[HSE06+D3(BJ)] triclinic TiSOCl6 (space group P-1), at 1 GPa: calculated electronic band gap = 3.59 eV
[r2SCAN] orthorhombic Sr2Rh2Fe (space group Immm) (remark: not the ground state): density of electronic states g(E) within roughly 0.2 eV on either side of the Fermi level = 0.591 states/eV per atom, spin polarisation of the electronic states near the Fermi level = -23.17 %, largest atomic spin magnetic moment = 3.111 μB